Calculations on gaseous Ru(OH)⁻ (quintet, anion of: hydroxoruthenium) with ωB97X-D3(BJ) (remark: a ground state's spin is unsure) yield a harmonic vibrational frequency of mode 1 of 3 (ascending order) of 471 1/cm, a harmonic vibrational frequency of mode 2 of 3 (ascending order) of 512 1/cm and a harmonic vibrational frequency of mode 3 of 3 (ascending order) of 3868 1/cm.

Calculations on gaseous SOCl2 (name: thionyl chloride) with ωB97X-D3(BJ) yield a harmonic vibrational frequency of mode 1 of 6 (ascending order) of 204 1/cm, a harmonic vibrational frequency of mode 2 of 6 (ascending order) of 300 1/cm, a harmonic vibrational frequency of mode 3 of 6 (ascending order) of 369 1/cm, a harmonic vibrational frequency of mode 4 of 6 (ascending order) of 490 1/cm, a harmonic vibrational frequency of mode 5 of 6 (ascending order) of 530 1/cm and a harmonic vibrational frequency of mode 6 of 6 (ascending order) of 1310 1/cm.

Calculations on the (C_O–Nb_Hf) defect complex in m-HfO2 (charge -1, at a 4-fold site of O, C1 symmetry, local vibrational mode: the only one, mainly a stretch of Nb-C) with PBEsol at r²SCAN's lattice (remark: its lab check passed, but had no case like this) yield a wave number within the harmonic approximation of 887 1/cm.

With DFT (PBEsol), we obtain for the band of the bend of OH bonded to two Al (mixed with the Al-O stretch of OH bonded to two Al; the 5th highest in wavenumber of 5 such; 2 modes per cell) at the reacting site after the step O-H* + MoCl5 → O-MoCl4* + HCl on hydroxylated α-Al2O3(0001), with 15.3 bridging OH per nm² (1.4 nm² cell) (remark: such values missed their lab check in r2SCAN+rVV10; the product may have lower forms; less sure, as it couples to atoms that were held) an ω_harm (intensity-weighted mean) of 706 1/cm.